Calculated properties

crystal; case; method; remark; ¹⁷O quadrupolar coupling constant C_Q [MHz]; electric-field-gradient (EFG) asymmetry η
amorphous InGaZnO₄; "O atom (bonded to 2 In and 1 Ga; 3.08 Å from the defect) at interstitial H (charge +1; as a hydroxyl; nearest metals Ga at 2.5 Å, In at 2.6 Å, In at 2.8 Å, Zn at 2.8 Å and Ga at 2.8 Å)"; r2SCAN; "such values missed their lab check; a learned potential made the glass; the sign means little, as η is near 1"; -5.06; 0.94